First-principles data

Task: estimate the rev-vdW-DF2 result for the reaction Rh(cyclo[CCH2CH2CHCHCH2CH2CH])(acac)* → Rh(acac)* + cyclo[CCH2CH2CHCHCH2CH2CH]* on Rh(100) (acac: acetylacetonate) (remark: a much lower path may exist; DFT didn't follow the whole path).
Answer: transition-state Rh–C bond length for the bond being broken 2.47 Å, magnitude of the TS imaginary frequency with the slab atoms held fixed 109 cm⁻¹, net Bader charge of the adsorbate at the transition state -0.71 e and ΔE_ZPE‡ for the forward reaction -0.13 eV